DFT-r2SCAN predicts that NiCuAl4 (001) [P4/mmm] (spin-paired calculation) has a work function φ of 4.0 eV.